- C18H16N14O2Zn [P-1, triclinic]: r2SCAN and r2SCAN+rVV10 highest polar longitudinal frequency 3382 cm-1
- CdS [R3m, rhombohedral]: r2SCAN and r2SCAN+rVV10 highest polar longitudinal frequency 300 cm-1; vs measured: CdS (P63mc): zone-centre LO phonon 305 cm⁻¹
- LSO (Lu2SiO5): r2SCAN highest polar longitudinal frequency 1054 cm-1
- SrPd2S4 [P2_1/m, monoclinic]: r2SCAN highest polar longitudinal frequency 474 cm-1
- Ag2CdSnSe2S2 [C2]: r2SCAN and r2SCAN+rVV10 highest polar longitudinal frequency 349 cm-1
- MgAl2Te4 [I-42m, tetragonal]: r2SCAN and r2SCAN+rVV10 highest polar longitudinal frequency 372 cm-1
- MgV(CO3)2 [R-3, rhombohedral]: r2SCAN+U and HSE06 highest polar longitudinal frequency 1590 cm-1
- LiSr2ReO6 [I4/m, tetragonal]: r2SCAN highest polar longitudinal frequency 763 cm-1
- LaOS [Cmce, orthorhombic]: r2SCAN highest polar longitudinal frequency 507 cm-1
- MnAl2O4 spinel [Fd-3m]: PBEsol+U highest polar longitudinal frequency 788 cm-1
- SrBiCuS3 [Pnma, orthorhombic]: r2SCAN highest polar longitudinal frequency 299 cm-1
- SrCaMnGaO5 [C2, monoclinic]: r2SCAN+U and HSE06 highest polar longitudinal frequency 770 cm-1